First-principles data

At the GGA-PBEsol level, a neutral Co vacancy (next to 12 Co) in Co₇Ir (space group Fm3̄m) (32 atoms per supercell) shows an electronic density of states near the Fermi level (within about 0.4 eV) of 1.335 states/eV per atom, a spin polarization near the Fermi level of -39.96 % and a highest spin moment of any atom of 1.901 μB.
According to SG4, Ni₂SbSc (101̄0) (space group P6₃/mmc) (10.9 Å thick layer) (remark: doubtful: it includes the strain energy of another functional's geometry) has an E_surf of 2.00 J m⁻².
At the PET-OMAD-S (machine-learned potential) level, Y4ZnAl3 (space group P4/mmm) shows a cell volume per atom of 22.4 Å³/atom.
According to HSE, In5Bi (space group R32) has a theoretical band gap of 0.00 eV.
According to HSE, the (100) surface of LaTiGe (space group P4/nmm) (10.3 Å film) has an electronic density of states near the Fermi level (within about 0.2 eV) of 0.385 states/eV per atom, a spin polarization near the Fermi level of 16.39 % and a highest spin moment of any atom of 1.150 μB.
At the GGA-PBEsol level, the (110) surface of Ti4CrPd3 (space group P4/mmm) (10.3 Å film) shows an electronic density of states near the Fermi level (within about 0.2 eV) of 1.212 states/eV per atom, a spin polarization near the Fermi level of -9.82 % and a highest spin moment of any atom of 1.203 μB.
At the vdW-DF2 level, CGaHf₂ (space group R3̄m) shows an electronic density of states near the Fermi level (within about 0.2 eV) of 0.289 states/eV per atom and a ⟨v_F⟩ of 6.237 10⁵ m/s.
At the GGA-PBEsol level, the (100) surface of CaO2 (space group Pna21) (3.5 Å film) shows an E_surf of 0.90 J m⁻².
According to HSE, CoPtW (010) (space group Imm2) (9.2 Å thick layer) has a theoretical band gap of 0.00 eV.
At the HSE level, CuRu₃Ta₂Ti₂ (112̄0) (space group R3m) (10.9 Å thick layer) shows a work function Φ of 4.59 eV.
At the HSE level, C₄Hf₂SiZr (112̄0) (space group P3m1) (8.7 Å thick layer) shows an average distance from each atom to its closest neighbor of 2.015 angstrom, a slab thickness between the outermost nuclei of 7.238 angstrom and a shortest interatomic distance of 1.784 angstrom.
According to HSE, a Sn-on-Al substitution in AlCu₂Ti (space group Fm3̄m) (1 of 8 replaced) has a substitution energy of 0.77 eV.
According to GGA-PBEsol, the (101) surface of TiHg (space group P4/mmm) (14.4 Å film) (remark: doubtful) has an E_surf of 1.43 J m⁻².
At the MACE-MPA-0 (machine-learned potential) level, Ti4Ga5Sn (space group P4/m) (remark: without LO-TO splitting) shows a highest phonon wavenumber at q = 0 (without LO–TO splitting) of 233 1/cm.
According to r2SCAN+D3(BJ), a 2D sheet of Nb₂PtS₁₀Sn₂ (space group Cm) (number of layers: 2) has an average distance from each atom to its closest neighbor of 2.426 angstrom, a thickness d from the bottommost to the topmost atom of 8.922 angstrom and a mean layer spacing of 5.728 angstrom.
According to GGA-PBEsol, K2PbSSe (space group P21/m) (remark: without LO-TO splitting) has a highest phonon wavenumber at q = 0 (without LO–TO splitting) of 287 1/cm.
At the r2SCAN+D3(BJ)-ATM level, AgBi₂F₈ (space group C2/m) (remark: doubtful: the average over energy may be far from the value at the Fermi level itself, and can even change the other way) shows an electronic density of states near the Fermi level (within about 0.4 eV) of 0.316 states/eV per atom.
According to rVV10, BiBr₃ (space group R3̄) has a heat of formation of -1.02 eV atom⁻¹. When BiBr3 (P21/c) is measured, the formation enthalpy is -276.1 kJ/mol (298 K).
According to HSE, Ti substituting for V in Mg2VRh5B2 (space group P4/mbm) (1 in 4) has an electronic density of states near the Fermi level (within about 0.4 eV) of 0.205 states/eV per atom, a spin polarization near the Fermi level of 7.67 % and a highest spin moment of any atom of 1.353 μB.
According to HSE, MoRu₇ (space group P6̄m2) has an electronic density of states near the Fermi level (within about 0.2 eV) of 0.694 states/eV per atom.
At the HSE12s level, GeS₅Sc₆ (010) (space group C2/m) (5.5 Å thick layer) shows an electronic density of states near the Fermi level (within about 0.2 eV) of 0.327 states/eV per atom.
According to GGA-PBEsol, K₂Sn₃Te₅ (100) (space group C2/m) (13.6 Å thick layer) has an ionization potential (IP) of 3.74 eV.
At the vdW-DF-C09 level, IrW₃ (space group Pm3̄n) shows a heat of formation of -0.02 eV atom⁻¹.
According to HISS, a neutral Fr vacancy in FrGaP (space group Immm) (30 atoms per supercell) has an electronic density of states near the Fermi level (within about 0.4 eV) of 0.154 states/eV per atom.